Task: estimate the RPBE//rev-vdW-DF2 result for the PF3 adsorbate layer on the mixed Mo–Si termination of tetragonal MoSi2(110) (slab cell with a surface area of 1.25 nm²) (remark: not checked against measurements).
Answer: mean adsorption energy per adsorbate at 0.8 per nm² (negative values mean binding) -1.16 eV, mean adsorption energy per adsorbate at 1.6 per nm² (negative values mean binding) -1.16 eV, mean adsorption energy per adsorbate at 2.4 per nm² (negative values mean binding) -1.14 eV, mean adsorption energy per adsorbate at 3.2 per nm² (negative values mean binding) -1.11 eV, mean adsorption energy per adsorbate at 4.0 per nm² (negative values mean binding) -1.04 eV and mean adsorption energy per adsorbate at 4.8 per nm² (negative values mean binding) -1.02 eV

Task: estimate the rev-vdW-DF2 result for CO* on Ru(10-11) (slab cell with a surface area of 0.93 nm²) (remark: a forced packing, past saturation).
Answer: mean adsorption energy per adsorbate at 16.2 per nm² (negative values mean binding) -1.38 eV

Q: What does RPBE//rev-vdW-DF2 give for the C6H6 adlayer on the Mo/N-terminated β-Mo2N(001) surface (slab cell with a surface area of 1.08 nm²) (remark: not checked against measurements)?
A: The mean adsorption energy per adsorbate at 0.9 per nm² (negative values mean binding) is -0.90 eV and the mean adsorption energy per adsorbate at 1.9 per nm² (negative values mean binding) is -0.76 eV.

Task: estimate the optB88-vdW//rev-vdW-DF2 result for an adlayer of cod on Al-terminated θ-CuAl2(001) (1.46 nm² cell, cod: 1,5-cyclooctadiene) (remark: not checked against measurements; a forced packing, past saturation).
Answer: mean adsorption energy per adsorbate at 3.4 per nm² (negative values mean binding) -1.17 eV and mean adsorption energy per adsorbate at 5.5 per nm² (negative values mean binding) 1.97 eV

Task: estimate the optB88-vdW//rev-vdW-DF2 result for CO adsorbed on Al/Rh-terminated RhAl(110) (slab cell with a surface area of 1.01 nm²) (remark: not checked against measurements; a forced packing, past saturation).
Answer: mean adsorption energy per adsorbate at 12.9 per nm² (negative values mean binding) -0.95 eV, mean adsorption energy per adsorbate at 13.8 per nm² (negative values mean binding) -0.82 eV and mean adsorption energy per adsorbate at 15.8 per nm² (negative values mean binding) -0.61 eV

Task: estimate the optB88-vdW//rev-vdW-DF2 result for an adlayer of PhMe on Mo(110) (slab cell with a surface area of 1.75 nm²) (remark: not checked against measurements; a forced packing, past saturation).
Answer: mean adsorption energy per adsorbate at 2.9 per nm² (negative values mean binding) -1.69 eV

Task: estimate the RPBE//rev-vdW-DF2 result for an adlayer of chd on Rh(111) (1.01 nm² cell, chd: 1,3-cyclohexadiene) (remark: not checked against measurements; a forced packing, past saturation).
Answer: mean adsorption energy per adsorbate at 4.0 per nm² (negative values mean binding) 0.73 eV

Q: What does rev-vdW-DF2 give for CO* on Ni(111) (slab cell with a surface area of 0.85 nm²) (remark: not checked against measurements; a forced packing, past saturation)?
A: The mean adsorption energy per adsorbate at 15.3 per nm² (negative values mean binding) is -1.41 eV.

Q: What does rev-vdW-DF2 give for an adlayer of CH3 on Si-terminated MnP-type RhSi(011) (axes b < a < c) (1.58 nm² cell) (remark: not checked against measurements)?
A: The mean adsorption energy per adsorbate at 8.8 per nm² (negative values mean binding) is -2.12 eV and the mean adsorption energy per adsorbate at 10.1 per nm² (negative values mean binding) is -2.03 eV.

Q: What does RPBE//rev-vdW-DF2 give for CH3 adlayer on Si-terminated Mo5Si3(110) (slab cell with a surface area of 1.01 nm²) (remark: not checked against measurements)?
A: The mean adsorption energy per adsorbate at 1.0 per nm² (negative values mean binding) is -1.79 eV, the mean adsorption energy per adsorbate at 3.0 per nm² (negative values mean binding) is -1.88 eV, the mean adsorption energy per adsorbate at 6.0 per nm² (negative values mean binding) is -1.82 eV, the mean adsorption energy per adsorbate at 7.0 per nm² (negative values mean binding) is -1.74 eV, the mean adsorption energy per adsorbate at 9.0 per nm² (negative values mean binding) is -1.55 eV and the mean adsorption energy per adsorbate at 9.9 per nm² (negative values mean binding) is -1.37 eV.

Task: estimate the rev-vdW-DF2 result for an adlayer of dmbd on Al-terminated RuAl(100) (1.61 nm² cell, dmbd: 2,3-dimethylbutadiene) (remark: not checked against measurements; at best metastable in rev-vdW-DF2; a forced packing, past saturation).
Answer: mean adsorption energy per adsorbate at 5.0 per nm² (negative values mean binding) 0.58 eV

Task: estimate the rev-vdW-DF2 result for an adlayer of AlF on Al/Ni-terminated NiAl(110) (0.94 nm² cell) (remark: not checked against measurements; lies above a mixture of thinner and denser layers in rev-vdW-DF2).
Answer: mean adsorption energy per adsorbate at 4.3 per nm² (negative values mean binding) -2.17 eV, mean adsorption energy per adsorbate at 6.4 per nm² (negative values mean binding) -2.27 eV and mean adsorption energy per adsorbate at 11.7 per nm² (negative values mean binding) -2.21 eV

Q: What does rev-vdW-DF2 give for the PF3 adsorbate layer on the mixed Ni–Si termination of NiSi(010) (axis convention b < a < c) (slab cell with a surface area of 1.16 nm²) (remark: not checked against measurements)?
A: The mean adsorption energy per adsorbate at 0.9 per nm² (negative values mean binding) is -1.04 eV, the mean adsorption energy per adsorbate at 1.7 per nm² (negative values mean binding) is -1.06 eV, the mean adsorption energy per adsorbate at 2.6 per nm² (negative values mean binding) is -1.07 eV, the mean adsorption energy per adsorbate at 3.5 per nm² (negative values mean binding) is -1.04 eV and the mean adsorption energy per adsorbate at 6.1 per nm² (negative values mean binding) is -0.76 eV.

Task: estimate the RPBE//rev-vdW-DF2 result for an adlayer of iPr-dad on Si-terminated CoSi2(111) (1.49 nm² cell, iPr-dad: 1,4-diisopropyl-1,4-diazabutadiene) (remark: not checked against measurements).
Answer: mean adsorption energy per adsorbate at 0.7 per nm² (negative values mean binding) -0.26 eV, mean adsorption energy per adsorbate at 1.3 per nm² (negative values mean binding) -0.15 eV and mean adsorption energy per adsorbate at 2.0 per nm² (negative values mean binding) 0.56 eV

Task: estimate the optB88-vdW//rev-vdW-DF2 result for NO adsorbed on Co/Si-terminated CoSi(100) (slab cell with a surface area of 1.17 nm²) (remark: not checked against measurements; lies above a mixture of thinner and denser layers in rev-vdW-DF2).
Answer: mean adsorption energy per adsorbate at 11.1 per nm² (negative values mean binding) -1.62 eV and mean adsorption energy per adsorbate at 11.9 per nm² (negative values mean binding) -1.52 eV

Task: estimate the rev-vdW-DF2 result for an adlayer of NH3 on Si-terminated TaSi2(10-12) (1.53 nm² cell) (remark: not checked against measurements).
Answer: mean adsorption energy per adsorbate at 0.7 per nm² (negative values mean binding) -0.89 eV, mean adsorption energy per adsorbate at 2.6 per nm² (negative values mean binding) -0.70 eV, mean adsorption energy per adsorbate at 3.9 per nm² (negative values mean binding) -0.59 eV, mean adsorption energy per adsorbate at 4.6 per nm² (negative values mean binding) -0.52 eV and mean adsorption energy per adsorbate at 5.2 per nm² (negative values mean binding) -0.45 eV

Task: estimate the RPBE//rev-vdW-DF2 result for an adlayer of tmeda on Ni-terminated δ-Ni2Si(100) (axes b < a < c) (1.05 nm² cell, tmeda: tetramethylethylenediamine) (remark: not checked against measurements).
Answer: mean adsorption energy per adsorbate at 1.0 per nm² (negative values mean binding) -0.77 eV, mean adsorption energy per adsorbate at 1.9 per nm² (negative values mean binding) -0.06 eV and mean adsorption energy per adsorbate at 2.9 per nm² (negative values mean binding) 0.45 eV

Task: estimate the RPBE//rev-vdW-DF2 result for CH3 adsorbed on Al/Ir-terminated IrAl(110) (slab cell with a surface area of 1.02 nm²) (remark: not checked against measurements).
Answer: mean adsorption energy per adsorbate at 9.8 per nm² (negative values mean binding) -1.18 eV, mean adsorption energy per adsorbate at 10.8 per nm² (negative values mean binding) -1.00 eV and mean adsorption energy per adsorbate at 11.7 per nm² (negative values mean binding) -0.84 eV

Q: What does r2SCAN+rVV10//rev-vdW-DF2 give for an adlayer of tmeda on Si-terminated NiSi2(111) (1.54 nm² cell, tmeda: tetramethylethylenediamine) (remark: not checked against measurements)?
A: The mean adsorption energy per adsorbate at 0.7 per nm² (negative values mean binding) is -1.79 eV, the mean adsorption energy per adsorbate at 1.3 per nm² (negative values mean binding) is -1.59 eV and the mean adsorption energy per adsorbate at 2.6 per nm² (negative values mean binding) is -1.37 eV.

Task: estimate the rev-vdW-DF2 result for AlF adlayer on Al-terminated Al3Ti(110) (slab cell with a surface area of 1.4 nm²) (remark: not checked against measurements; lies above a mixture of thinner and denser layers in rev-vdW-DF2).
Answer: mean adsorption energy per adsorbate at 4.3 per nm² (negative values mean binding) -1.91 eV

Q: What does r2SCAN+rVV10//rev-vdW-DF2 give for NH3* on W(110) (slab cell with a surface area of 1.14 nm²) (remark: at best metastable in rev-vdW-DF2; the program warned about an electronic state)?
A: The mean adsorption energy per adsorbate at 8.8 per nm² (negative values mean binding) is -0.63 eV.

Task: estimate the r2SCAN+rVV10//rev-vdW-DF2 result for an adlayer of cod on Ir(111) (1.61 nm² cell, cod: 1,5-cyclooctadiene) (remark: not checked against measurements; a forced packing, past saturation).
Answer: mean adsorption energy per adsorbate at 3.7 per nm² (negative values mean binding) -1.55 eV, mean adsorption energy per adsorbate at 4.3 per nm² (negative values mean binding) -0.79 eV and mean adsorption energy per adsorbate at 5.0 per nm² (negative values mean binding) 0.82 eV

Task: estimate the rev-vdW-DF2 result for NH3-covered Si-terminated PtSi(011) (cell axes b < a < c) (slab cell with a surface area of 1.58 nm²) (remark: not checked against measurements).
Answer: mean adsorption energy per adsorbate at 0.6 per nm² (negative values mean binding) -1.19 eV, mean adsorption energy per adsorbate at 2.5 per nm² (negative values mean binding) -0.99 eV, mean adsorption energy per adsorbate at 3.8 per nm² (negative values mean binding) -0.77 eV and mean adsorption energy per adsorbate at 5.1 per nm² (negative values mean binding) -0.61 eV